Simulation summary

monoclinic HfO2, Ti_Hf–H_i pair, net spin 0 μB at charge +1 and 1 μB at charge 0, in a metastable form at charge +1 by HSE06 (remark: such barriers missed their lab check, and real ones can be far lower) => electron capture barrier Eb (classical, CCD, initial charge state q = +1) 0.45 eV, Marcus electron-capture barrier, q = +1 0.46 eV
2H-AlN, aluminum vacancies, charge -3 by r²SCAN + T-matrix (remark: not checked against measurements; the defect's scattering is probably a little low; a charged defect's resonance can depend on the cell's size; a lower structure may have been missed; this charge state may not be the stable one) => lowest resonance frequency of phonon scattering from scattering phase shifts, sharp and broad resonances alike 4.0 THz
α-quartz SiO2(0001) with 9.7 geminal silanols per nm², after adding 5.6 HCl per nm², one impact of a neutral 25 eV Ar atom, incident along the normal, on a line that passes 1.41 Å from Cl 2.6 Å above the top and 1.92 Å from H 2.7 Å above the top, slab at 0 K, depths below the host's highest atom, negative above it by r²SCAN molecular dynamics (remark: the total energy wasn't well conserved; one trajectory, not a mean) => kinetic energy of the substrate at t = 1.2 fs 0.00 eV, kinetic energy of the substrate at t = 7.1 fs 0.00 eV, kinetic energy of the substrate at t = 13 fs 0.01 eV, kinetic energy of the substrate at t = 19 fs 0.34 eV, kinetic energy of the substrate at t = 24.1 fs 2.10 eV, kinetic energy of the substrate at t = 26.7 fs 3.78 eV
gallium zinc oxide (amorphous, 1 Ga per 1 Zn), O atom (neighbours Ga at 1.83 Å (which has 4 O), Zn at 1.89 Å (4 O), Zn at 1.90 Å (4 O)), defect-free, quenched sample 3, 1 eV broadening, energy scale calibrated to ZnO's measured peak by r²SCAN with half a core hole (remark: not checked against measurements; a learned potential made the glass) => O K-edge absorption cross section at the 1st of 3 peaks 1.18 Mb, σ_abs at O K-edge peak 2 of 3 1.09 Mb, oxygen K-edge X-ray absorption cross section at peak 3 of 3 0.63 Mb
Ir(111) with a quarter monolayer of O adsorbed at fcc hollows in a (2×2) pattern, O atom (bonded to H and C, and to Ir of the surface; donating an H bond to O) of intact adsorbed tBuOH, coverage 0.98 per nm² by r²SCAN ΔSCF on r²SCAN+rVV10 geometries (remark: not checked against measurements) => core-level O 1s binding-energy shift (relative to O bonded to H and C in gaseous tBuOH, after adding the adsorbate-free surface's work function) -0.30 eV, initial-state part of the O 1s shift (relative to O bonded to H and C in gaseous tBuOH, after adding the adsorbate-free surface's work function) 2.65 eV, final-state (screening) part of the O 1s shift (relative to O bonded to H and C in gaseous tBuOH, after adding the adsorbate-free surface's work function) -2.95 eV
bare Ge(100), with buckled dimers (p(2×2)), Cl atom (bonded to B, and to Ge of the surface) of intact adsorbed BCl3, coverage 0.78 per nm² by r²SCAN on r²SCAN+rVV10 geometries (remark: partly dissociated, with a bond stretched by over 18%; at best metastable, as a reacted form is lower) => Bader atomic charge q(Cl) in the electronic ground state -0.56 e, Cl Bader charge (core-hole state, incl. hole charge) 0.02 e, number of electrons gained by the adsorbate on core-hole formation from Bader analysis, which overestimates the charge transfer 0.40
NiSi in Pnma, no. 62, randomly distributed Nb_Ni substitutional defects, 6.2 per 100 lattice sites, or 12% of the Ni sites by r²SCAN on PBEsol geometries (remark: a cell changed shape, which a film might not allow; not fully relaxed) => approx. Ni share of PDOS(EF) 64 %, approx. Si share of PDOS(EF) 15 %, approx. Nb share of PDOS(EF) 20 %
B1 MgO, N_O–H_i pair, charge +1, spin 1/2, about Cs symmetry, nucleus: N with 1 H at 1.02 Å and 6 Mg at 2.17 to 2.30 Å, part of the defect and with the most spin by r²SCAN on HSE06 geometries => quadrupolar coupling constant CQ for nitrogen-14 -5.21 MHz, site spin magnetisation (Voronoi-cell integration) 0.621 electrons